Computed values

Pt₂Se₃ in #166 | r2SCAN+rVV10 | volume 20 Å³ per atom